First-principles data

Ni₃Co₄Fe₃ in P3m1 / DFT (r2SCAN) / E_f: 0.03 eV per atom
Al₈Pt₄IrAg in P2/m / SCAN (remark: doubtful: it includes the strain energy of another functional's geometry) / E_f: -1.08 eV per atom